First-principles data

With r²SCAN, we obtain for CaZnP2 (space group P4/mmm, #123) a flat-surface absorptance averaged over the solar spectrum of 36 %, a −ε1/ε2 at 532 nm of 0.47, an optical reflectance for 532 nm light of 53 % and a light transmittance τv of a layer of thickness 10 nm under daylight illumination of 36 %.
With r²SCAN, we obtain for NbPtSn (space group F-43m, #216) a flat-surface absorptance averaged over the solar spectrum of 55 %, a −ε1/ε2 at 633 nm of 0.00, an optical reflectance for 633 nm light of 45 % and a light transmittance τv of a layer of thickness 10 nm under daylight illumination of 19 %.
With r²SCAN, we obtain for CaCdIn6 (space group Fm-3m, #225) a flat-surface absorptance averaged over the solar spectrum of 12 %, a −ε1/ε2 at 633 nm of 2.54, an optical reflectance for 633 nm light of 89 %, a light transmittance τv of a layer of thickness 10 nm under daylight illumination of 20 % and a ΔR between polarizations at 633 nm of 0 points.
With r2SCAN+rVV10, we obtain for LiSn (space group Pm-3m, #221) a flat-surface absorptance averaged over the solar spectrum of 9 %, a −ε1/ε2 at 532 nm of 5.51, an optical reflectance for 532 nm light of 92 %, a light transmittance τv of a layer of thickness 10 nm under daylight illumination of 34 %, a ΔR between polarizations at 532 nm of 0 points and an ωp,mid/ωp,max (principal values) of 1.
With r²SCAN, we obtain for MgPtGe (space group F-43m, #216) a flat-surface absorptance averaged over the solar spectrum of 25 %, a −ε1/ε2 at 633 nm of 2.56, an optical reflectance for 633 nm light of 83 %, a light transmittance τv of a layer of thickness 10 nm under daylight illumination of 58 % and a ΔR between polarizations at 633 nm of 0 points.
With r²SCAN, we obtain for LiHgZn (space group Pnma, #62) a flat-surface absorptance averaged over the solar spectrum of 24 %, a −ε1/ε2 at 250 nm of 1.79, an optical reflectance for 250 nm light of 69 %, a light transmittance τv of a layer of thickness 10 nm under daylight illumination of 28 % and a ΔR between polarizations at 250 nm of 9 points.
Calculations on AuBe (space group P2_13, #198) with r²SCAN yield a flat-surface absorptance averaged over the solar spectrum of 34 %, a −ε1/ε2 at 633 nm of 0.77, an optical reflectance for 633 nm light of 69 %, a light transmittance τv of a layer of thickness 10 nm under daylight illumination of 30 %, a ΔR between polarizations at 633 nm of 0 points and an ωp,mid/ωp,max (principal values) of 1.
With r²SCAN, we obtain for ThAsSe (space group P4/nmm, #129) a flat-surface absorptance averaged over the solar spectrum of 53 %, a light transmittance τv of a layer of thickness 200 nm under daylight illumination of 2 %, an optical reflectance for 633 nm light of 27 %, a −ε1/ε2 at 633 nm of 0.00 and a ΔR between polarizations at 633 nm of 10 points.
With r2SCAN+rVV10, we obtain for KZr2Te6 (space group Immm, #71) a flat-surface absorptance averaged over the solar spectrum of 59 %, a −ε1/ε2 at 633 nm of 0.00 and an optical reflectance for 633 nm light of 33 %.
With r²SCAN, we obtain for CaPtZn2Ge (space group I4mm, #107) a flat-surface absorptance averaged over the solar spectrum of 40 %, a −ε1/ε2 at 633 nm of 0.19, an optical reflectance for 633 nm light of 56 %, a light transmittance τv of a layer of thickness 10 nm under daylight illumination of 25 % and a ΔR between polarizations at 633 nm of 18 points.
Calculations on BaTl2Pb2 (space group I4/mmm, #139) with r²SCAN yield a flat-surface absorptance averaged over the solar spectrum of 41 %, a −ε1/ε2 at 532 nm of 0.08, an optical reflectance for 532 nm light of 54 %, a light transmittance τv of a layer of thickness 10 nm under daylight illumination of 21 % and a ΔR between polarizations at 532 nm of 19 points.
With r²SCAN, we obtain for CaThNi8B2 (space group P6/mmm, #191) a flat-surface absorptance averaged over the solar spectrum of 39 %, a −ε1/ε2 at 250 nm of 0.27, an optical reflectance for 250 nm light of 47 % and a light transmittance τv of a layer of thickness 10 nm under daylight illumination of 21 %.
With r²SCAN, we obtain for CaPd2Be2 (space group I4/mmm, #139) a flat-surface absorptance averaged over the solar spectrum of 28 %, a −ε1/ε2 at 633 nm of 1.16, an optical reflectance for 633 nm light of 75 %, a light transmittance τv of a layer of thickness 10 nm under daylight illumination of 38 %, a ΔR between polarizations at 633 nm of 10 points and an ωp,mid/ωp,max (principal values) of 1.
With r²SCAN, we obtain for Nb5N7 (space group Immm, #71) a flat-surface absorptance averaged over the solar spectrum of 54 % and a light transmittance τv of a layer of thickness 200 nm under daylight illumination of 1 %.
With r²SCAN, we obtain for SrTl4 (space group I4/mmm, #139) a flat-surface absorptance averaged over the solar spectrum of 25 %, a −ε1/ε2 at 633 nm of 1.00, an optical reflectance for 633 nm light of 78 % and a light transmittance τv of a layer of thickness 10 nm under daylight illumination of 21 %.
Calculations on ThSi2-type barium digermanide with r²SCAN yield a flat-surface absorptance averaged over the solar spectrum of 50 %, a −ε1/ε2 at 633 nm of 0.22, an optical reflectance for 633 nm light of 44 %, a light transmittance τv of a layer of thickness 10 nm under daylight illumination of 45 %, a ΔR between polarizations at 633 nm of 23 points and an ωp,mid/ωp,max (principal values) of 1.